DFT results

formula; space group; case; method; remark; result
TaC; Fm-3m; free-standing 0.6 nm diameter [110] nanowire, 8 atoms per repeat, as Ta4C4; RPBE on rescaled r2SCAN geometries; -; calculated electronic band gap 0.08 eV
aluminum antimonide; F-43m, No. 216; brittle cleavage parallel to the (110) crystallographic plane, cleaved between atomic layers 2.18 Å apart, each surface terminated by both Al and Sb; r²SCAN; on a k-mesh that may miss the band edges; "calculated energy gap Eg with the separation across the cleavage plane rigidly increased by 1.05 Å 1.10 eV; calculated energy gap Eg with the separation across the cleavage plane rigidly increased by 1.4 Å 0.87 eV; calculated energy gap Eg with the separation across the cleavage plane rigidly increased by 1.9 Å 0.64 eV; calculated energy gap Eg with the separation across the cleavage plane rigidly increased by 2.6 Å 0.51 eV; calculated energy gap Eg with the separation across the cleavage plane rigidly increased by 3.6 Å 0.48 eV"